{"compound": "bare Mo(110)", "system": "reaction Hf(NMe2)4 → C8H23HfN4* + H* (by C-H scission; Hf(NMe2)4 = tetrakis(dimethylamido)hafnium) at a full inhibitor layer of acetylacetone (enol) (bound by Hacac → C5H7O2* + ½ H2; 3.3 per nm²), 1.54 nm² cell", "method": "rev-vdW-DF2//r²SCAN+rVV10", "remark": "not checked against measurements", "E_TS relative to the separated reactants [eV]": 1.73, "ΔE‡ (from the adsorbed state) [eV]": 2.37, "shift of the transition-state energy by the inhibitor, inhibited less uninhibited surface, each at its best site [eV]": 4.55}
{"compound": "amorphous Si3N4 surface with 4.3 NH2 nm⁻² and 4.3 NH nm⁻²", "system": "reaction N-H* + Hf(OtBu)4 → N-Hf(OtBu)3* + tBuOH (Hf(OtBu)4 = tetrakis(tert-butoxo)hafnium) at a full inhibitor layer of acetic acid (bound by AcOH + NH2* → C2H3O2* + NH3; 4.3 per nm²), 1.16 nm² supercell", "method": "optB88-vdW//r²SCAN+rVV10", "remark": "not checked against measurements; from a constrained structure, not a true saddle; its edge-sharing tetrahedra may be unusually reactive; one patch of a glass that a learned potential made; the slab has a lower form", "E_TS relative to the separated reactants [eV]": 1.28, "shift of the transition-state energy by the inhibitor, inhibited less uninhibited surface, each at its best site [eV]": 2.40}
{"compound": "a-Al2O3 slab with 7.2 surface OH per nm²", "system": "reaction O-H* + MoO2Cl2 → O-MoO2Cl* + HCl at a full inhibitor layer of (diethylamino)trimethylsilane (bound by SiMe3(NEt2) + H* → SiC3H9* + C4H11N; 2.7 per nm²), 1.11 nm² supercell", "method": "ωB97M-V//r²SCAN+rVV10", "remark": "not checked against measurements; one patch of a glass that a learned potential made; the slab has a lower form", "E_TS relative to the separated reactants [eV]": 0.16, "ΔE‡ (from the adsorbed state) [eV]": 0.77, "ΔE, separated reactants → adsorbed products [eV]": -0.45, "net reaction energy with reactants and products at infinite separation [eV]": -0.32}
{"compound": "bare W(110)", "system": "reaction AlEt3 → C6H14Al* + H* (by C-H scission; AlEt3 = triethylaluminium), 1.13 nm² cell", "method": "RPBE//r²SCAN+rVV10", "remark": "r2SCAN+rVV10 missed its lab check on barriers; a lower path may exist", "E_TS relative to the separated reactants [eV]": 0.00}